Calculations on a neutral vacant gold site in tetragonal Ba<sub>2</sub>Pd<sub>4</sub>AuSn<sub>3</sub> [#115] (40-site supercell) with HSE06 yield a N(E) within ~0.4 eV of E<sub>F</sub> of 0.451 states/eV per atom.
Calculations on triclinic AgGa<sub>4</sub>Al<sub>3</sub> [#2] with MS1 yield a N(E) within ~0.4 eV of E<sub>F</sub> of 0.381 states/eV per atom.
With r²SCAN, we obtain for trigonal TiNbWN<sub>3</sub> [#156] a N(E) within ~0.4 eV of E<sub>F</sub> of 0.275 states/eV per atom.
With PBEsol, we obtain for palladium incorporated on the iridium sublattice in cubic Sr<sub>2</sub>Ca<sub>6</sub>Ir [#225] (site fraction 1/4) a N(E) within ~0.4 eV of E<sub>F</sub> of 0.907 states/eV per atom.
Calculations on a neutral barium self-interstitial in monoclinic Ba<sub>2</sub>SrPd<sub>9</sub> [#12] (36-site supercell) with rev-vdW-DF2 yield a N(E) within ~0.4 eV of E<sub>F</sub> of 0.607 states/eV per atom.
Calculations on copper incorporated on the cobalt sublattice (next to 4 Al and 4 Co) in cubic Co<sub>3</sub>Al [#225] (site fraction 1/24) with r2SCAN+rVV10 yield a N(E) within ~0.4 eV of E<sub>F</sub> of 0.785 states/eV per atom, a spin polarisation of the electronic states near the Fermi level of -60.76 %, a total spin moment per cell of 37.22 Bohr magnetons and a highest spin moment of any atom of 2.052 Bohr magnetons.
Calculations on tantalum incorporated on the niobium sublattice (site 1 of 3) in trigonal Nb<sub>3</sub>V<sub>2</sub>C<sub>2</sub>N<sub>3</sub> [#156] (site fraction 1/12) with r²SCAN yield a N(E) within ~0.4 eV of E<sub>F</sub> of 0.506 states/eV per atom.
With PBEsol, we obtain for monoclinic Y<sub>5</sub>ZrN<sub>6</sub> [#12] a N(E) within ~0.4 eV of E<sub>F</sub> of 0.125 states/eV per atom, an isotropic shear modulus μ (Hill approximation) of 138.9 GPa, a Young's modulus (Voigt–Reuss–Hill average) of 334.1 GPa, a ν<sub>H</sub> of 0.202, a longitudinal wave velocity of the polycrystalline aggregate of 7.728 km/s and an aggregate shear-wave velocity V<sub>S</sub> of 4.721 km/s.
Calculations on a neutral palladium-on-iron antisite defect in orthorhombic MnFePd<sub>2</sub>Ni<sub>4</sub> [#25] (32-site supercell) with r²SCAN yield a N(E) within ~0.4 eV of E<sub>F</sub> of 0.651 states/eV per atom, a spin polarisation of the electronic states near the Fermi level of -54.07 %, a total spin moment per cell of 39.04 Bohr magnetons and a highest spin moment of any atom of 3.797 Bohr magnetons.
With HSE06, we obtain for Cu substituting for Pt in a sheet of PtPdTe3S (1 in 4) a N(E) within ~0.4 eV of E<sub>F</sub> of 0.293 states/eV per atom.
Calculations on a neutral vacant zinc site in trigonal Zr<sub>3</sub>IrRhAuZn<sub>3</sub> [#143] (27-site supercell) with r2SCAN+SOC yield a N(E) within ~0.4 eV of E<sub>F</sub> of 0.576 states/eV per atom.
With r2SCAN+rVV10, we obtain for indium incorporated on the silicon sublattice (next to 6 Pd and 3 Sc) in orthorhombic ScHfPd<sub>4</sub>Si<sub>2</sub> [#38] (site fraction 1/8) a N(E) within ~0.4 eV of E<sub>F</sub> of 0.430 states/eV per atom.
Calculations on orthorhombic Pd<sub>8</sub>TaIn<sub>7</sub> [#65] (middle dopant pair) with r²SCAN yield a N(E) within ~0.4 eV of E<sub>F</sub> of 0.407 states/eV per atom.
Calculations on a neutral vacant strontium site in tetragonal SrTiPd<sub>6</sub> [#123] (32-site supercell) with TM yield a N(E) within ~0.4 eV of E<sub>F</sub> of 0.737 states/eV per atom.
Calculations on iron incorporated on the cobalt sublattice (next to 5 Si and 3 V) in rhombohedral VCo<sub>2</sub>Si<sub>3</sub> [#160] (site fraction 1/8) with HSE06 yield a N(E) within ~0.4 eV of E<sub>F</sub> of 0.347 states/eV per atom.
Calculations on aluminum incorporated on the germanium sublattice (next to 6 Fe and 3 Ta) in hexagonal TaFeGe [#189] (16.7% Al doping) with PBEsol yield a N(E) within ~0.4 eV of E<sub>F</sub> of 0.569 states/eV per atom, a spin polarisation of the electronic states near the Fermi level of -1.95 %, a total spin moment per cell of 8.096 Bohr magnetons and a highest spin moment of any atom of 1.360 Bohr magnetons.
Calculations on triclinic Ti<sub>8</sub>ZnSb<sub>2</sub> [#2] with HSE06 yield a N(E) within ~0.4 eV of E<sub>F</sub> of 0.716 states/eV per atom.
With PBEsol, we obtain for monoclinic Ba<sub>6</sub>Ca<sub>2</sub>Ru<sub>4</sub>O<sub>17</sub>Cl [#12] a N(E) within ~0.4 eV of E<sub>F</sub> of 0.574 states/eV per atom.
Calculations on a neutral Si vacancy (site 6 of 6) in SnSi3 [P3m1] (32-atom cell) with r2SCAN+SOC yield a N(E) within ~0.4 eV of E<sub>F</sub> of 0.175 states/eV per atom.
With HSE06+D3(BJ), we obtain for monoclinic Zr<sub>3</sub>O<sub>2</sub>Se<sub>3</sub>Te [#8] a N(E) within ~0.4 eV of E<sub>F</sub> of 0.084 states/eV per atom.
Calculations on trigonal VTa<sub>4</sub>NbC<sub>6</sub> [#164] with HSE06 yield a N(E) within ~0.4 eV of E<sub>F</sub> of 0.284 states/eV per atom.
Calculations on tetragonal Pd<sub>2</sub>AgZn [#123] with HSE06 yield a N(E) within ~0.4 eV of E<sub>F</sub> of 0.194 states/eV per atom, an isotropic shear modulus μ (Hill approximation) of 45.10 GPa, a Young's modulus (Voigt–Reuss–Hill average) of 121.2 GPa, a C11 of 178.3 GPa, a C12 of 90.11 GPa and a C13 of 119.0 GPa.
Calculations on hexagonal Sc<sub>2</sub>Zn<sub>3</sub>Al [#194] with rev-vdW-DF2 yield a N(E) within ~0.4 eV of E<sub>F</sub> of 0.795 states/eV per atom.
Calculations on lead incorporated on the tin sublattice (site 1 of 2) in tetragonal In<sub>5</sub>Sn<sub>3</sub> [#123] (16.7% Pb doping) with PBEsol yield a N(E) within ~0.4 eV of E<sub>F</sub> of 0.479 states/eV per atom.